Q: What does PBEsol+SOC give for hexagonal close-packed osmium?
A: The N(E) within ~0.2 eV of E_F is 0.603 states/eV per atom and the average electron speed at the Fermi level is 7.502 10⁵ m/s.